First-principles data

| Formula | Symmetry | Functional | Pd–Sn nearest-neighbor distance [Å] | Ba–Pd nearest-neighbor distance [Å] |
|---|---|---|---|---|
| BaPdSn | P2_13 | r²SCAN | 2.59 | 3.29 |